formula & case & method & remark & surface reaction energy ΔE, each adsorbate in its own cell [eV] \\
\hline
the reaction SiH2I2* → SiH2I* + I* on Si-terminated Mo3Si(110) precovered with 8.9 Si per nm² & 1.35 nm² cell & r2SCAN+rVV10//rev-vdW-DF2 & not checked against measurements & -1.22 \\